Computed values

| Formula | Symmetry | Theory | Result |
|---|---|---|---|
| GaRu2V2 | #63 | r2SCAN meta-GGA | ρλ along the worst axis 78.1 ×10⁻¹⁶ Ω m² |
| TiW6Cr | P4/mmm | r2SCAN meta-GGA | ρλ along the worst axis 12.6 ×10⁻¹⁶ Ω m² |
| Ca2Rh3As4 | Fmmm | r2SCAN meta-GGA | ρλ along the worst axis 45.8 ×10⁻¹⁶ Ω m²; transport spin polarization P_t 41 % |
| La4RuPt2 | Pbam | r2SCAN meta-GGA | ρλ along the worst axis 33.3 ×10⁻¹⁶ Ω m² |
| Ga3CuNi4Y2 | #115 | r2SCAN meta-GGA | ρλ along the worst axis 23.9 ×10⁻¹⁶ Ω m² |
| Ni5CoAs | #123 | r2SCAN meta-GGA | ρλ along the worst axis 32.6 ×10⁻¹⁶ Ω m² |
| AlAuDy | #62 | r2SCAN meta-GGA | ρλ along the worst axis 31.0 ×10⁻¹⁶ Ω m² |
| V6P2N | #12 | r2SCAN meta-GGA | ρλ along the worst axis 17.0 ×10⁻¹⁶ Ω m² |
| PtLaGe3 | #10 | r2SCAN meta-GGA | ρλ along the worst axis 60.9 ×10⁻¹⁶ Ω m² |
| ZnZrSi | #187 | r2SCAN meta-GGA | ρλ along the worst axis 52.2 ×10⁻¹⁶ Ω m² |
| Ti3Hf2N4 | #164 | r2SCAN meta-GGA | ρλ along the worst axis 15.4 ×10⁻¹⁶ Ω m² |
| Zr4In5Al2 | P2/m | r2SCAN meta-GGA | ρλ along the worst axis 48.6 ×10⁻¹⁶ Ω m²; transport spin polarization P_t 2 % |